near-interface V_O, SiO2 on the polar faces of GaN, 1.2 Å deep in a-SiO2 on Ga-face GaN (0001), interface 1; HSE06 (remark: one site in one model; this method missed its lab check); defect transition level (+2/0) above EV of GaN 2.33 eV
F on N's site with added H near the interface of Si3N4 on the polar faces of GaN, 6.1 Å inside GaN from interface 1, Si3N4/GaN on the (0001) Ga face; HISS (remark: one site in one model; a metastable level in HSE06; the same calculation in HSE06 missed its lab check); defect transition level (+3/+2) above EV of GaN 2.95 eV; defect transition level (+2/+1) above EV of GaN 1.15 eV